LDA gives WMoTe4 in P-6m2 a formation energy of -0.22 eV/atom.